DFT results

omeiite (OsAs2) (Pnnm)
functional: Slack's formula on r2SCAN's elastic constants
lattice thermal conductivity at room temperature from the Slack model: 49.5 W/m·K